DFT results

r²SCAN run on TiCrPt6 (P4/mmm, #123) (remark: metallic, and in good metals electrons carry most of the heat) finished: ratio of bulk modulus to shear modulus = 2.32, vl = 4.68 km s⁻¹, transverse wave speed cT = 2.45 km s⁻¹, vm = 2.74 km s⁻¹, characteristic Debye temperature Θ = 331 K, minimum lattice thermal conductivity κ_min = 0.88 W/(m K)
r²SCAN+rVV10 run on Sb4O2S3 (P-1) finished: ratio of bulk modulus to shear modulus = 1.90, vl = 2.58 km s⁻¹, transverse wave speed cT = 1.44 km s⁻¹, vm = 1.60 km s⁻¹, characteristic Debye temperature Θ = 165 K, minimum lattice thermal conductivity κ_min = 0.37 W/(m K)